DFT results

Zn on Si's site next to interstitial Co in diamond cubic Si [Fd-3m] (charge -1, spin 1, about C3v symmetry, nucleus: Co with 1 Zn at 2.40 Å and 9 Si at 2.48 to 2.78 Å, part of the defect and with the most spin) was studied in HSE06, where its local spin population from Voronoi analysis equals 1.788 electrons, its Ns↑ − Ns↓ in the atom's PAW sphere equals 0.008 electrons, its local p-channel spin population (PAW-sphere projection) equals 0.009 electrons and its atomic d spin population ρd (PAW sphere) equals 1.780 electrons. An O atom (bonded to 2 Ga and 1 Zn at 1.82 to 2.09 Å) in amorphous Ga-Zn-O with Ga:Zn = 2:1 (defect-free, quenched sample 3) was studied in r2SCAN with semicore states (remark: such values missed their lab check; a learned potential made the glass), where its C_Q (e²qQ/h) of ¹⁷O equals 5.16 MHz. An In atom (bonded to 5 O at 2.04 to 2.26 Å) in amorphous In-Ga-Zn oxide (In:Ga:Zn = 5:1:3) (defect-free, quenched sample 5) was studied in LAK on r2SCAN geometries (remark: such values missed their lab check, which had only other elements; a learned potential made the glass), where its quadrupole coupling constant C_Q of ¹¹⁵In equals 336 MHz. Ta on Zr's site next to interstitial O in monoclinic ZrO2 [P21/c] (charge 0, spin 1/2, about C1 symmetry, nucleus: Ta with 7 O at 1.94 to 2.31 Å, part of the defect, 3.73 Å from the atom with the most spin) was studied in DD-PBE0 on HSE06 geometries (remark: transition-metal guests' couplings missed their lab check; this charge is never the stable one; the PAW potential made test molecules' isotropic parts too large; the isotropic part lacks core polarization), where its isotropic part a_iso of the ¹⁸¹Ta hyperfine tensor equals -0.60 MHz. A nitrogen-on-oxygen substitution next to a zinc-on-aluminum substitution in alpha-Al2O3 (charge +1, spin 1/2, about C1 symmetry, nucleus: O with 3 Al at 1.83 to 1.94 Å and 1 Zn at 2.01 Å, 2.99 Å from the atom with the most spin) was studied in r2SCAN on HSE06 geometries (remark: this charge is never the stable one), where its eQV_zz/h at the ¹⁷O nucleus equals 1.86 MHz and its local spin population from Voronoi analysis equals 0.029 electrons. Within HSE06, Zr migration by the vacancy mechanism in BN [F-43m] (path: the lowest for long-range travel, on B's site, paired with a vacancy of B, charge -2) (remark: not checked against measurements) is found to have a migration energy barrier of 5.24 eV, an activation volume for migration (positive when the barrier increases with pressure) of 1.2 Å³, a lowest slope of migration energy vs. tensile biaxial strain in the (001) plane among hop orientations of -167 meV/%, a rate of change of the diffusion barrier with equibiaxial tensile strain in the (001) plane, highest value over orientations of 174 meV/%, a min. dE_m/dε over orientations (uniaxial stress ∥ [110], tensile ε > 0) of -231 meV/% and a maximum strain derivative of the migration barrier over orientations, uniaxial stress along [110] (tensile strain positive) of 211 meV/%. The solute W on the (0001) surface of Ru [P63/mmc] (unreconstructed, with the A step (close-packed, with a square microfacet), on the vicinal (01-19) surface with terraces 10.5 Å wide on average, between A and B steps in turn, one W per 8.1 Å of step, with W in place of a top-layer Ru atom in the terrace's middle) was studied in PBEsol (remark: converged only to about 0.04 eV), where its work function change relative to the clean surface equals 0.00 eV. An O atom (bonded to 1 In, 2 Ga and 1 Zn; 2.73 Å from the defect) at an O vacancy holding two H (charge +2; as one H on metal and a hydroxyl; the missing O was bonded to 1 In and 2 Ga; nearest metals Ga at 1.9 Å, In at 1.9 Å, Ga at 3.1 Å, Ga at 3.2 Å and Ga at 3.6 Å) in In-Ga-Zn oxide (amorphous, 2:3:1 metal atomic ratio) was studied in LAK on r2SCAN geometries (remark: such values missed their lab check; a learned potential made the glass; includes a lasting rearrangement of the glass), where its C_Q (e²qQ/h) of ¹⁷O equals 2.40 MHz. Within r2SCAN-D4//ωB97X-D3(BJ), the gas-phase dissociative electron attachment e⁻ + SiCl3(hmds) → SiCl2(hmds) + Cl⁻ (hmds: bis(trimethylsilyl)amido) (remark: not checked against measurements) is found to have an Eth (thermochemical, 0 K) of 0.92 eV. Within rev-vdW-DF2, the reaction cyclo[CH(SiCl3)CHCHCHCH]* → cyclo[CH(SiCl2)CHCHCHCH]* + Cl* on Si-terminated ZrSi2(021) (axes c < a < b) (remark: this method missed its lab check; DFT didn't follow the whole path) is found to have an activation energy (Ea) relative to the adsorbed reactant state of 1.17 eV and an apparent activation energy relative to the gas-phase reactant of -0.32 eV. cleavage of the Si–O bond in Si(CH3)(OH)2-OSiH3, a molecular model of low-k organosilicate glass, by aqueous HF (2 further explicit waters, etchant at 1 mol/L, associative path) was studied in r2SCAN-D4/SMD//B3LYP-D4 (remark: this method missed its lab check), where its Gibbs free energy barrier at 25 °C (largest rise from the reactants or any preceding minimum) equals 56.8 kJ/mol and its log10(k_Eyring/s⁻¹) per bond at 25 °C with 1 mol/L etchant equals 2.8. Within HSE06, a Si dangling bond (backed by two C and one N) with added SH near the interface of nitrided SiO2 on 4H-SiC(11-20) (0.7 Å into the 4H-SiC from interface 2) (remark: one site in one model; this method missed its lab check) is found to have an isotropic 33S hyperfine parameter at the most spin-polarized atom in charge state +1 of 12.6 MHz.